Simulation summary

- unsupported 5-cation-layer (111) slab cleaved from ferroelectric o-Hf0.5Zr0.5O2 (Pca21), polarized along c, alternating planes of hafnium and zirconium, F⁻ attached to the positive face and fluorine substituted for oxygen on the negative face, 2 of each per 45 Å²: r2SCAN+rVV10 (remark: not checked against measurements; it may have no barrier to the lower form; only metastable) vacuum level step across the film (positive-polarization side minus negative-polarization side) 0.12 eV, ionisation potential shift relative to the clean slab (measured from the bulk valence band maximum, averaged over the two faces) -0.66 eV
- AlN, layered hexagonal, buckling suppressed by constraint, Dy dopant on 16.7% of cation sites, stress-free, Al40Dy8N48 SQS supercell, one configuration: r2SCAN+rVV10 (remark: not checked against measurements) unit-cell dimension a 3.397 Å, unit-cell parameter c 4.392 Å
- amorphous SiO2 with 4.1 OH per nm², carrying the product of Mo(CO)6 → Mo(CO)5* + CO, reaction Mo(CO)5* + H2 → Mo(CO)5(H2) (which leaves the surface), 1.45 nm² cell, gas at 10 Pa: transition-state theory on HSE06-D3(BJ)//r2SCAN+rVV10 (remark: not checked against measurements; one patch of a glass that a learned potential made; the slab has a lower form) Ea(from adsorbed state, 250 °C) in the Arrhenius rate law 0.40 eV, log10 of the forward rate constant from the adsorbed state (s⁻¹) at 250 °C 6.8, base-10 logarithm of the reverse rate coefficient in s⁻¹ at 250 °C 10.0, Arrhenius activation energy of the gaseous product's desorption step, 250 °C 0.86 eV, log10 of the desorption rate constant of the gaseous product in s⁻¹ at 250 °C 9.8, log10 of the reactive sticking probability at 250 °C -4.8
- thermal ABC-type ALD of NbSi2 (A = NbF5, B = Si2Cl6, C = H2) on Si-terminated NbSi2(10-12), doses: 10 Pa for 2 s then 100 Pa for 10 s then 100 Pa for 10 s, with 5 s purges: a mean-field microkinetic model on optB88-vdW//rev-vdW-DF2 (worse than guessing on published processes) (remark: this model missed its lab check; saturation is unsure, as dense layers rebuild the surface; etching; that may be false, as this functional puts deposition too far uphill) net Nb GPC at 400 °C -0.21 atoms/nm², net Si GPC at 400 °C -0.43 atoms/nm²
- the fourth transition state in the aqueous cleavage of the Si-N bond of Si(NH2)2F-NHSiH3 (a cluster model of silicon nitride) by acid hydrolysis with H3O⁺, 6 further explicit waters, etchant at 1 mol/L, associative path; at this point: Si-O forms: ωB97M-V/SMD//B3LYP-D4 Si-N Wiberg bond order (bond to the leaving group) 0.71, charge of the central Si in Knizia's intrinsic atomic orbital scheme 1.82 e, net atomic charge of the leaving N from IAO population analysis -1.20 e, Wiberg bond order (WBO) of the forming silicon–oxygen bond 0.18
- Si–C bond cleavage by aqueous HF2⁻ in the low-k organosilicate cluster model Si(OSiH3)(OH)2-CH3, 3 extra explicit H2O, [etchant] = 1 M, associative pathway: LC-ωPBE-D3(BJ)/SMD//B3LYP-D4 (remark: this method missed its lab check; the change with temperature is unreliable) decadic logarithm of the Eyring–Polanyi rate per bond in s⁻¹ at 80 °C with etchant at 1 mol dm⁻³ -12.2
- amorphous InGaZnO_x (In/Ga/Zn molar ratio 2/1/2), In atom (bonded to 6 O; 3.84 Å from the defect) at an O vacancy (charge 0; the missing O was bonded to 3 In; nearest metals In at 1.8 Å, In at 1.9 Å, In at 2.5 Å, In at 3.2 Å and Zn at 3.5 Å): LAK on r2SCAN geometries (remark: such values missed their lab check, which had only other elements; a learned potential made the glass) indium-115 quadrupolar coupling C_Q -295 MHz
- bare InP(110) facet, reaction Hf(NMe2)4 → Hf(NMe2)3* + NMe2* (dissociative adsorption), A = 1.47 nm² per surface cell: ωB97M-V//r2SCAN+rVV10 (remark: r2SCAN+rVV10 missed its lab check on barriers; a lower path may exist; the saddle may be that of another motion) transition-state energy relative to the adsorbed state 1.09 eV, transition-state energy relative to the separated reactants -1.19 eV, reverse barrier 0.03 eV, max(Ej − Ei) over all states i and later states j of the reaction path 1.09 eV
- gaseous Mg(dmp)2, dmp: 3-dimethylaminopropyl: PBE0-D3(BJ) distance from the central Mg to the ligand C atom 2.147 Å, shortest centre–ligand Mg–N bond length 2.255 Å, longest magnesium-nitrogen distance from centre to ligand 2.266 Å, intrinsic atomic orbital partial charge on the central magnesium 1.44 e, q_Bader(Mg), central atom 1.63 e
- bare (010) surface of NiSi (space group Pnma, b < a and b < c), surface Si atom (bonded to 4 Ni and Si, and to O of the adsorbate; level with the adsorbate-free surface's top heavy atom) beside reacted WOCl4 (split into Cl3OW (on Ni and Si) and Cl (on Si)), surface coverage 0.89 nm⁻²: PBEsol ΔSCF on r2SCAN+rVV10 geometries (remark: its lab check passed, but had no case like this; the thin slab distorts; the surface is metastable, as it has a lower form; other products may be lower) Si 2p3/2 core-level binding energy relative to EF (calibrated against one experimental peak) 100.04 eV, Si 2p3/2 CLS relative to the substrate component 0.28 eV
- hydroxylated monoclinic HfO2(-111) surface (2.3 terminal OH/nm², 2.3 bridging OH/nm²), C atom (in C13H17HfO; bonded to 3 H and C; one of 2 alike) of the adsorbed product of the step O-H* + Hf(MeCp)2Me(OMe) → O-Hf(MeCp)2(OMe)* + CH4, surface coverage 0.76 nm⁻²: r2SCAN+rVV10 (remark: the product may have lower forms) r(C-H) 1.09 Å, bond length d(C-C) 1.49 Å, height z (z = 0 at the top heavy atom of the adsorbate-free surface) 2.6 Å
- substitutional N on the O site in amorphous In-Ga-O (In:Ga = 3:1), for EF at the conduction band minimum and ½N2 and ½O2 reservoirs, at the oxygen site formerly bound to gallium at 1.89 and 1.98 Å and indium at 2.15 and 2.45 Å: r²SCAN (remark: a learned potential made the glass; not checked against measurements, and a related check on crystals missed; one site in one model) E_form, charge state +1 4.71 eV, E_form, charge state -1 4.28 eV
- Ru(0001)-(2×2) with 0.25 ML of O in hcp sites, surface Ru atom (bonded to 9 Ru, and to Cl of the adsorbate; 1.2 Å below the adsorbate-free surface's top heavy atom; one of 2 alike) beside intact adsorbed InCl3, surface coverage 0.99 nm⁻²: RPBE ΔSCF on r2SCAN+rVV10 geometries (remark: its lab check passed, but had no case like this; partly dissociated, with a bond stretched by over 18%; at best metastable, as a reacted form is lower) Ru 3d5/2 core-level binding energy relative to EF (calibrated against one experimental peak) 279.73 eV, Ru 3d5/2 CLS relative to the substrate component -0.27 eV
- the gas-phase dissociation BCl2(NH3)⁺ → BCl2⁺ + NH3: ωB97M-V//ωB97X-D3(BJ) (remark: not checked against measurements) fragmentation energy at 0 K 2.83 eV
- H-covered In0.5Ga0.5P(001)-2×2, band of the wag of PH2 bonded to P (one mode per cell) at the reacting site after the step PH3(g) + H* → PH2* + H2(g) (at a surface P atom; with one H on each dimer), in-plane cell area of 1.3 nm²: rev-vdW-DF2 (remark: not checked against measurements; the product may have lower forms) absolute IR intensity A per cell (E-field perpendicular to the surface) 0.8 km/mol
- titanium at the coincidence-site-lattice interface between iridium (111) and titanium-terminated TiN(111), one impurity atom per 1.02 nm², near-coincidence match of 16:13 surface cells, in-plane rotation 13.9°, misfit accommodated by straining TiN 0.8% and 0.8%: RPBE (remark: not checked against measurements; an idealized interface, with no sites tried inside the TiN) min E_seg vs. substitutional solute in bulk Ir (E_seg < 0: segregation favored) 0.15 eV